interstitial hydrogen in amorphous indium tin zinc oxide (In:Sn:Zn = 4:1:1) by HSE (remark: a learned potential made the glass; not checked against measurements) -> standard deviation among sites of the lowest single-hop oxygen-to-oxygen proton hopping barrier, charge state +1 0.22 eV
monoclinic hafnium oxide, Ir interstitial defect (Ir_i), charge 0, spin 1/2, about C1 symmetry, nucleus: O with 1 Ir at 2.07 Å and 3 Hf at 2.15 to 2.20 Å, 2.07 Å from the atom with the most spin by DD-PBE0 on HSE06 geometries (remark: this charge is never the stable one) -> Fermi contact hyperfine coupling a_iso of ¹⁷O -8.61 MHz, ¹⁷O anisotropic HFCC A_aniso (A∥ = A_iso + 2A_aniso) -1.05 MHz, ¹⁷O quadrupole coupling constant -4.84 MHz, ∫(ρ↑ − ρ↓) dV over the atom's Voronoi cell 0.006 electrons
S on O's site near the interface of amorphous Al2O3 on monolayer MoS2, 3.6 Å into the amorphous Al2O3 from interface 1, at a site bonded to 3 Al by HSE06+D3(BJ) (remark: one site in one model) -> net spin moment, q = 0 0.00 μB, nearest-neighbor distance of the S atom, to Al, charge state 0 2.198 Å, Q(S) from IAO analysis, charge state 0 -0.44 e
RhAl (rhodium aluminide) (Pm-3m, #221), Cd dopant on a Rh site (Cd_Rh), rich limits from the elemental reference phases or the onset of spontaneous vacancy formation, neglecting secondary compound phases by optB86b-vdW on r²SCAN geometries (remark: not checked against measurements; may not be converged with the cell's size) -> defect formation energy of dissolved Cd, Rh-rich chemical potentials, bulk Cd reference 3.59 eV, defect formation energy of dissolved Cd, Al-rich chemical potentials, bulk Cd reference 1.85 eV
the aqueous cleavage of the In-N bond of In(NH2)2(NH3)-NHIn(NH2)2(NH3) (a cluster model of InN) by HF2⁻, 3 further explicit waters, etchant at 1 mol/L, a path on which the metal first binds the new group by r²SCAN-D4/SMD//B3LYP-D4 (remark: this method missed its lab check; includes the metal's uptake of water; the metal may hold too few waters; forms with a further bridge, which can be much lower, were left out) -> Gibbs free energy of the reactant complex relative to the separated reactants at 25 °C -194.7 kJ mol⁻¹, Gibbs free energy change at 25 °C from the separated reactants to transition state 1 (In-F bond-forming step) -180.8 kJ mol⁻¹, Gibbs free energy of the intermediate (bond intact, new non-water ligand on the metal) relative to the separated reactants at 25 °C -203.5 kJ mol⁻¹, ΔG of TS2 vs. separated reactants (In–N cleavage, 25 °C) -151.3 kJ mol⁻¹, ΔG of the product complex vs. separated reactants (25 °C) -184.5 kJ mol⁻¹
gaseous GaMe2(NH3), name: amminedimethylgallium by G0W0@ωB97X-D3(BJ)//ωB97X-D3(BJ) (remark: not checked against measurements) -> negative of the energy of occupied level 1 relative to vacuum, counted from the highest, degenerate levels grouped 6.1 eV, negative of the energy of occupied level 2 relative to vacuum, counted from the highest, degenerate levels grouped 8.9 eV, negative of the energy of occupied level 3 relative to vacuum, counted from the highest, degenerate levels grouped 9.3 eV, negative of the energy of occupied level 4 relative to vacuum, counted from the highest, degenerate levels grouped 10.9 eV, negative of the energy of occupied level 5 relative to vacuum, counted from the highest, degenerate levels grouped 11.3 eV, negative of the energy of occupied level 6 relative to vacuum, counted from the highest, degenerate levels grouped 13.1 eV
amorphous Si44O66 cell representing SiOₓ at x = 1.5, reaction Si-O + NH3 → Si-NH2 + H-O of one molecule with one Si-O bond, at one 1.63 Å bond picked for a low transition state, with the attacked Si bonded to 3 O and 1 Si, and the leaving O to 2 Si at an angle of 157° to the bond, at the transition state by r²SCAN+rVV10 (remark: the glass is a bond-switching model; the highest of 2 saddles; a higher saddle may lie on the way) -> net Bader charge of the silicon atom under attack 2.01 e, net Bader charge on the departing O -1.56 e, Bader charge on the N atom of the molecule -1.53 e, QTAIM charge of the transferred H atom 0.54 e
SiH2I2 on nickel-terminated δ-Ni2Si(100) (axes b < a < c) with a pre-existing chlorine coverage of 5.7 atoms per nm², slab cell with a surface area of 1.05 nm² by rev-vdW-DF2 (remark: an adsorbed state may be short-lived; it may split as it lands) -> net charge of the adsorbed species by Bader analysis 0.19 e, Δφ on adsorption -0.11 eV, highest harmonic vibrational frequency of the adsorbate 2184 cm⁻¹
β-Si3N4(0001) (F: 6.0 nm⁻², NH: 6.0 nm⁻²), etch step (*N)2(*NH)SiF + HCl(g) → (*N)(*NH)SiClF + *NH (HCl breaking the Si-N back bond (to *N)), A_cell = 1.50 nm² by HSE06-D3(BJ)//r²SCAN+rVV10 (remark: r2SCAN+rVV10 missed its lab check on barriers; a higher saddle may lie on the way; the saddle covers only a later part of the step; the saddle covers only part of the step) -> backward barrier 0.07 eV
gaseous ZrO2, name: zirconium dioxide by binary-encounter-Bethe (BEB) theory on G0W0 levels//ωB97X-D3(BJ) (remark: not checked against measurements) -> electron-impact ionization rate constant (Maxwellian EEDF, T_e = 2 eV) 4e-16 m³/s, electron-impact ionization rate constant (Maxwellian EEDF, T_e = 3 eV) 2.9e-15 m³/s, electron-impact ionization rate constant (Maxwellian EEDF, T_e = 5 eV) 1.6e-14 m³/s, electron-impact ionization rate constant (Maxwellian EEDF, T_e = 10 eV) 7.2e-14 m³/s
SiF3-NHSiH3 + H3O⁺ acid hydrolysis reaction in water (Si–N cleavage, silicon nitride cluster model), 3 extra explicit H2O, [etchant] = 1 M, associative pathway by PBE0-D3(BJ)/SMD//B3LYP-D4 (remark: this method missed its lab check; no saddle was found, so a constrained structure stands in for it) -> relative Gibbs energy of TS3 (Si-N scission, 25 °C, separated reactants = 0) 31.4 kJ mol⁻¹
monoclinic ZrO2 (P21/c), Al on Zr's site next to N on O's site, charge +3, at a 3-fold site of O, C1 symmetry by r²SCAN -> d_min(N–O) at the defect (72-atom host supercell, 1 k-point) 1.302 Å, average distance between the defect Al and its 3 neighbouring O atoms in a supercell of 72 lattice sites sampled at a single k-point 1.842 Å, total spin moment m_spin 1 μB
ZrSiO4 (amorphous), reaction Zr-O + NH3 → Zr-NH2 + H-O of one molecule with one Zr-O bond, reaction product at one 1.98 Å bond chosen for a low-energy saddle point, where the attacked Zr had 6 O neighbours and the leaving O had 2 Zr, its other bond lying at 103° to this one by r²SCAN+rVV10 (remark: a learned potential made the glass; other bonds change too; the attacked bond doesn't fully break) -> net Bader charge of the zirconium atom under attack 2.68 e, net Bader charge on the departing O -1.34 e, Bader charge on the N atom of the molecule -1.40 e, QTAIM charge of the transferred H atom 0.67 e
quartz-type germanium dioxide, Bi dopant on a Ge site (Bi_Ge), best-case growth conditions for incorporation, μ_Bi = -2 eV and μ_Ge = -3.08 eV with the elemental standard states as zero by r²SCAN with HSE06 band edges (remark: not converged with the cell's size; not checked against measurements) -> E_f(q = +1, E_F = E_VBM) 0.33 eV, E_f(q = 0, E_F = E_VBM) 2.65 eV, E_f(q = -1, E_F = E_VBM) 5.71 eV, formation energy with the Fermi level at midgap 2.65 eV
amorphous InGaZnO4 (cooled at 3 K/ps), O atom (bonded to 2 Ga and 1 Zn; 2.87 Å from the defect) at interstitial H (charge +1; as a hydroxyl; nearest metals Ga at 2.3 Å, Ga at 2.6 Å, In at 2.8 Å, Zn at 2.9 Å and In at 3.0 Å) by r²SCAN (remark: not checked against measurements; a learned potential made the glass; includes a lasting rearrangement of the glass; without the cell's charged background, about 0.2 eV higher per unit of positive charge; with the core hole its sign may differ) -> initial-state chemical shift of the O 1s binding energy from its mean in the defect-free film -0.26 eV, initial-state O 1s core-level binding energy shift relative to the same atom in the defect-free structure -0.65 eV
gaseous In(hfac), name: (hexafluoroacetylacetonato)indium by G0W0@ωB97X-D3(BJ)//ωB97X-D3(BJ) (remark: not checked against measurements) -> negative of the energy of occupied level 26 relative to vacuum, counted from the highest, degenerate levels grouped 38.3 eV, negative of the energy of occupied level 27 relative to vacuum, counted from the highest, degenerate levels grouped 41.0 eV